At the DFT (LDA) level, BaTaRhO6 in P312 shows a maximum site-projected spin moment of 0.995 μB.
According to DFT-r2SCAN, the Au_Si defect in 2H-SiC (1 in 36) has a maximum site-projected spin moment of 0.429 μB.
At the HSE03 level, Sn2NiF6 in P-3 shows a maximum site-projected spin moment of 1.802 μB.
At the DFT-r2SCAN level, the (10-10) surface of PdRuF6 in R-3 (5.8 Å film) shows a maximum site-projected spin moment of 1.650 μB.